First-principles data

Calculations on NSc2 (P-3m1) (no spin) with r²SCAN+rVV10 yield a formation energy of -1.43 eV/atom.
With the study of a defect (r²SCAN, against HSE06's band edges), we obtain for Sb on P's site in CdZnSi2P4 (I-4) an E_f(defect) at E_F = (E_V + E_C)/2 for the most favorable chemical potentials of 0.75 eV.
With HSEsol, we obtain for Cu2GeSe4Sr (Ama2) a volume of 23.2 Å³ per atom.
Calculations on Ba4In2S5Te2 (P4/mbm) with r²SCAN+rVV10 yield a theoretical density of 5.13 g/cm^3, a decomposition energy ΔE_d (compound minus competing phases) of -26 meV per atom and an atomisation energy per atom of 4.46 eV/atom.
With r2SCAN meta-GGA, we obtain for the (331) surface plane of AlMgPt2 (Fm-3m) a work function Φ of 4.27 eV.
With HSE06 hybrid DFT, we obtain for GeHf2O8Zr (I-42m) a static ε_r of 22.7.
With r2SCAN meta-GGA, we obtain for the (20-21) surface of La3MgAlS7 (P63) a surface energy of 0.74 J/m^2.
Calculations on CuRh4 (R-3m) with r2SCAN meta-GGA yield a theoretical density of 11.80 g/cm^3, a decomposition energy ΔE_d (compound minus competing phases) of 26 meV per atom, an atomisation energy per atom of 5.11 eV/atom and a density of states at the Fermi level of 1.04 per eV per atom.
With r²SCAN+rVV10, we obtain for AlCa2NbO6 (Fm-3m) a volume of 11.2 Å³ per atom.
Calculations on GeSe2Sr (Pmc2_1) with the study of doping limits (r²SCAN, against HSE06's band edges) yield a CBM energy minus n-type Fermi-level pinning energy of -0.06 eV, a p-type dopability limit above the valence band edge of -0.05 eV and a lesser of the p-type doping limit above E_V and the n-type doping limit below E_C of -0.06 eV.
Calculations on the (20-21) surface plane of 4H-silicon carbide with r2SCAN meta-GGA (remark: may be polar) yield a surface energy of 3.45 J/m^2. As measured, SiC (hexagonal, P63mc) has a mean surface energy of 3 J/m².
Calculations on Hf4PdC3 (R-3m) with TASK yield a calculated E_gap of 0.00 eV.
Calculations on CaIr2O6 (P-31m) with HSE06 hybrid DFT yield a calculated E_gap of 1.67 eV.
Calculations on Ca7O48Pd8SnTe8 (P-1) with r²SCANh yield a net magnetic moment μ of 0.00 μB per atom.
Calculations on CdMnSnO4 (Imma) with HSE06 hybrid DFT yield a calculated E_gap of 0.75 eV.
With r2SCAN meta-GGA, we obtain for the (01-11) surface plane of As2BaZn2 (P-3m1) an E_vac − E_VBM of 3.56 eV.
Calculations on Al2Ge2O7 (C2/c) with r²SCAN+rVV10 yield a net magnetic moment μ of 0.00 μB per atom.
Calculations on Pb2GeS4 (P21/c) with the study of doping limits (r²SCAN, against HSE06's band edges) yield a CBM energy minus n-type Fermi-level pinning energy of 0.86 eV.
Calculations on interstitial Ni (Ni(i)) in ordered Mg0.25Cd0.75Te (P-43m) with r²SCAN+rVV10 yield an E_bind (single Ni interstitial) of -1.93 eV, a partial atomic volume of a single added Ni atom of 3.0 Å3 and a M_tot(host cell + one Ni atom) − M_tot(host cell) of 0.00 μB.
Calculations on MnCoAs (Pnma) with r2SCAN meta-GGA yield a net magnetic moment μ of 1.03 μB per atom.
With r²SCAN+rVV10, we obtain for N3SrW (P1) a theoretical density of 7.34 g/cm^3, a decomposition energy ΔE_d (compound minus competing phases) of 56 meV per atom and an atomisation energy per atom of 5.81 eV/atom.
Calculations on B3Mn2 (Cmcm) with r2SCAN meta-GGA yield a modulus of rigidity (G) of 161 GPa and an elastic modulus (E) of 368 GPa.
With r2SCAN meta-GGA, we obtain for Dy2HfO5 (C2/c) a formation energy of -3.83 eV/atom.
With r2SCAN meta-GGA, we obtain for a neutral N vacancy (VN) in CaN6Ti4 (Cmcm) a total magnetic moment change ΔM upon vacancy formation of 0.00 μB.